Calculated properties

| Formula | System | Functional | Remark | Transition level above valence band of monoclinic HfO2 (+1/0) [eV] | Transition level above valence band of monoclinic HfO2 (0/-1) [eV] |
|---|---|---|---|---|---|
| H interstitial (H_i) near the interface, m-HfO<sub>2</sub>(001) on a-SiO<sub>2</sub> | inside the monoclinic HfO<sub>2</sub> layer, 4.7 Å away from interface 1, 1-fold coordinated by O at charge +1 and 3-fold by Hf at charge -1 | HISS | one site in one model; a metastable level in HSE06; the H stays a proton, with its electrons on the stack's own atoms; the same calculation in HSE06 missed its lab check | 6.08 | 3.31 |